Simulation summary

WNi14Cu (P4/mmm) by r²SCAN + spin-orbit coupling => magnetocrystalline anisotropy energy per unit volume -0.88 MJ/m³, magneto-crystalline anisotropy energy E_MCA -0.079 meV per magnetic atom